Q: What does rev-vdW-DF2 on r2SCAN+rVV10 geometries give for one CH4 molecule in amorphous SiO2 structure of typical density obtained via bond-switching moves (lowest-energy site in one cell, centered 3.07 Å from the nearest atom of the pristine glass, shortest contact H–O 2.56 Å) (remark: not checked against measurements; the glass is a bond-switching model)?
A: The ΔE_sol (free gas → dissolved state, negative if exothermic) is -0.26 eV.